First-principles data

| formula | space group | method | strain at the best match to GaN(0001) that keeps its symmetry [%] | smallest cell that fits GaN(0001) within 2% [Å²] | strain at the best simple match to GaN(0001) that keeps its symmetry [%] | strain at the best simple match to GaN(0001) [%] |
|---|---|---|---|---|---|---|
| NaSi5N7 | P63mc | r2SCAN | 2.1 | 114 | 2.1 | 2.1 |